Simulation summary

Compound  Case  Method  Remark  Result
gaseous PtO⁻  doublet, anion of: platinum monoxide  B2GP-PLYP-D3(BJ)//ωB97X-D3(BJ)  -  E_elec(S = 3/2) − E_elec(S = 1/2) 0.27 eV
sublimation Cu2(C10H21N2O)2(s) → Cu2(C10H21N2O)2(g) (C10H21N2O has SMILES CC(C)N=C([N-]C(C)C)OC(C)C)  molecular crystal, sp. gr. P21/c, Z_prim = 4, one ordered configuration of the disordered crystal  PBE0-D4//rev-vdW-DF2  the same calculation in rev-vdW-DF2 missed its lab check on differences between like compounds  electronic sublimation energy (no vibrational corrections) 126.3 kJ mol⁻¹; estimated sublimation enthalpy ΔH_sub at 298 K (static ΔE_sub − 2RT) 121.4 kJ mol⁻¹; van der Waals (D4) contribution to the static-lattice sublimation energy 152.4 kJ mol⁻¹
Pca2_1 Hf₀.₅Zr₀.₅O₂(001) ferroelectric capacitor with Si-terminated WSi₂(001) electrodes under short-circuit boundary conditions  8 cation planes thick, ordered alloy, tetragonal WSi2 strained to fit the film, abrupt single-domain model, polarization counted from cubic fluorite, polarized from bottom to top, with one O moved from the film's outermost layer into the electrode at the bottom interface, one per 53 Å², neutral cell, planes counted from the interface that the polarization points away from  r2SCAN+rVV10  not checked against measurements  layer-resolved defect-induced band shift vs. E_F (cation layer 1) -0.16 eV; layer-resolved defect-induced band shift vs. E_F (cation layer 2) -0.17 eV; layer-resolved defect-induced band shift vs. E_F (cation layer 3) -0.14 eV; layer-resolved defect-induced band shift vs. E_F (cation layer 4) -0.11 eV; layer-resolved defect-induced band shift vs. E_F (cation layer 5) -0.08 eV; layer-resolved defect-induced band shift vs. E_F (cation layer 6) -0.04 eV
the gas-phase dissociation VOBr3 → VBr3 + O  -  r2SCAN-D4//ωB97X-D3(BJ)  not checked against measurements; the double hybrid and the other functionals disagree  bond dissociation energy at 0 K 6.16 eV
Ta(NH₃)Br₂* → Ta(NH₃)Br* + Br* on the N-terminated ε-TaN(101̄1) surface  -  rev-vdW-DF2  this method puts whole depositions too far uphill  reaction energy for separately adsorbed reactants and products -0.33 eV
amorphous 2:1:1 indium-gallium-zinc oxide  Zn atom (bonded to 4 O at 1.89 to 2.20 Å), quenched, defect-free, sample ID 4  r2SCAN meta-GGA  such values missed their lab check; a learned potential made the glass  ⁶⁷Zn quadrupole coupling constant (C_Q) 27.9 MHz; η_Q 0.83
the aqueous cleavage of the Si-Si bond of SiH(SiH3)(OH)-SiH3 (a cluster model of silicon) by water  3 further explicit waters, in pure water, an alternative to the lowest path found, direct path with no adduct  r2SCAN-D4/SMD//B3LYP-D4  this method missed its lab check  Gibbs free energy barrier at 25 °C (largest rise from the reactants or any preceding minimum) 102.6 kJ mol⁻¹
180° ferroelectric domain wall parallel to (010) in the polar orthorhombic (Pca2_1) phase of ZrO₂  +2% biaxial strain across the polar axis, wall with polar layers in register and the tetragonal pattern reversed (locally Pbca)  r2SCAN+rVV10  not checked against measurements  calculated band-gap energy (of a single domain, on the supercell's k-mesh) 4.40 eV; calculated band-gap energy (with the walls, on the supercell's k-mesh) 4.24 eV; valence band edge relative to the single-domain value -0.01 eV; ΔE_CBM (vs. single domain) -0.17 eV